{"formula": "Fe4Mo2O13", "sg": "P312", "xc": "DFT-r2SCAN", "mass density [g/cc]": 4.19, "ΔE vs. competing phases [meV per atom]": 55, "cohesive energy of the solid [eV per atom]": 5.23}
{"formula": "LiLaTa2O7", "sg": "I-4m2", "xc": "DFT-HSE06", "atomic volume [Å³ per atom]": 13.6}
{"formula": "RbFeCl4", "sg": "No. 63", "xc": "r2SCAN+U", "maximum magnetic moment on an individual atom [μ_B]": 3.98, "saturation magnetization [T]": 0.00, "energy change from FM to the most stable non-FM ordering [meV per magnetic atom]": -156.9}
{"formula": "Mn5Fe3As4", "sg": "No. 111", "xc": "DFT-PBE", "net magnetic moment μ [Bohr magnetons per atom]": 0.00}
{"formula": "SrBrCl", "sg": "No. 156", "xc": "r2SCAN+rVV10", "net magnetic moment μ [Bohr magnetons per atom]": 0.00}
{"formula": "Li2Rh4ZnGa", "sg": "No. 123", "xc": "DFT-r2SCAN", "mass density [g/cc]": 9.08, "cohesive energy of the solid [eV per atom]": 4.03, "electronic density of states at the Fermi level N(EF) [per eV per atom]": 0.86}
{"formula": "RbHg5Cl11", "sg": "No. 12", "xc": "r2SCAN+D3", "atomic volume [Å³ per atom]": 27.5}
{"formula": "BeBrF", "sg": "No. 36", "xc": "r2SCAN+rVV10", "computed offset of the lowest direct gap above the band gap Eg in a free-standing single layer [eV]": 0.29, "depth of the highest occupied state below the vacuum level in an isolated layer [eV]": 7.87, "vacuum level difference across the freestanding monolayer [eV]": 0.00, "computed bulk-to-monolayer band-gap widening [eV]": 0.24, "areal magnetization of an isolated monolayer [μB per nm²]": 0}
{"formula": "HfTa2O6", "sg": "No. 136", "xc": "DFT-r2SCAN", "formation energy [eV per atom]": -3.09}
{"formula": "LiBa2Si3", "sg": "No. 69", "xc": "DFT-PBE", "mass density [g/cc]": 3.76, "ΔE vs. competing phases [meV per atom]": 5, "cohesive energy of the solid [eV per atom]": 3.62, "electronic density of states at the Fermi level N(EF) [per eV per atom]": 0.194}
{"formula": "Sr2SnI6", "sg": "P-3m1", "xc": "DFT-HSE06", "computed band gap [eV]": 2.38}
{"formula": "Ta2WB2P2", "sg": "No. 194", "xc": "DFT-r2SCAN", "bulk modulus B0 [GPa]": 261}